DFT results

crystal & space group & system & functional & remark & result \\
\hline
A15 PbNb3 & - & - & revPBE & doubtful & density of states within about 0.4 eV of the Fermi energy 1.069 states/eV per atom \\
Co4Fe & C2/m & - & PET-OMat-S (machine-learned potential) & - & formation energy from the elements 0.0 eV/atom \\
Pd2Rh & P-3m1 & neutral antisite rhodium on the palladium sublattice, 27 atoms/cell & DFT-r2SCAN & - & mean outward relaxation of the nearest neighbours around the defect -0.017 Å; maximum host-atom displacement 0.033 Å \\
FeB-type titanium monosilicide & Pnma & (100)-oriented surface, 9.8 Å slab & MACE-MPA-0 (machine-learned potential) & - & specific surface energy 2.3 J m-2 \\